Computed values

compound; system; theory; remark; Hf 4f7/2 core-level binding energy (CLBE, from the surface's pre-adsorption vacuum level, aligned to one measured peak) [eV]
(-111)-oriented monoclinic HfO2 after surface hydroxylation (2.3 × 10¹⁴ terminal and 2.3 × 10¹⁴ bridging OH groups/cm²); "Hf atom (in Cl2HHfO; bonded to O and 2 Cl, and to 3 O of the surface) of the adsorbed product of the step O-HfCl3* + H2O → O-HfCl2(OH)* + HCl (earlier: HfCl4 binds at O-H and loses Cl as HCl), adsorbed at an areal density of 0.76/nm²"; PBEsol ΔSCF on r2SCAN+rVV10 geometries; "its lab check passed, but had no case like this; its calibration, in a metal, may not carry over; the product may have lower forms; less sure for a transition metal in a compound"; 21.46